LC-ωPBE-D3(BJ)/SMD//B3LYP-D4 with no outer waters run on aqueous conversion of [Mg(HO2)(H2O)5]⁺ (octahedral, singlet, ligand bound by 1 O, protonated at O) to [Mg(HO2)(H2O)4]⁺ (trigonal bipyramidal, singlet, ligand bound by 1 O, protonated at O), balanced by liquid water; ligand, in any protonation state: peroxide (remark: not checked against measurements) finished: standard Gibbs free energy change at 25 °C = 4.4 kJ/mol
LC-ωPBE-D3(BJ)/SMD//B3LYP-D4 with no outer waters run on the aqueous conversion of [Cu(NH3)(H2O)4]²⁺ (square pyramidal, doublet) to [Cu(NH3)(H2O)3]²⁺ (square planar, doublet), balanced by liquid water (remark: not checked against measurements) finished: standard Gibbs free energy change at 25 °C = 13.3 kJ/mol
ωB97M-V/SMD//B3LYP-D4 with no outer waters run on the aqueous conversion of [Ta(H2PO2)(OH)4(H2O)] (octahedral, singlet, ligand bound by 1 O) to [TaO(H2PO2)(OH)2(H2O)] (square pyramidal, singlet, ligand bound by 1 O), balanced by liquid water; ligand, in any protonation state: hypophosphite (remark: not checked against measurements) finished: standard Gibbs free energy change at 25 °C = 26.8 kJ/mol
LC-ωPBE-D3(BJ)/SMD//B3LYP-D4 with no outer waters run on the aqueous conversion of [Ce(C2H3O2)2(H2O)6]⁺ (capped square antiprismatic, doublet, ligand bound by 3 carboxyl O) to [Ce(C2H3O2)2(H2O)5]⁺ (tricapped trigonal prismatic, doublet, ligand bound by 4 carboxyl O), balanced by liquid water; ligand, in any protonation state: acetate (remark: not checked against measurements) finished: standard Gibbs free energy change at 25 °C = -9.3 kJ/mol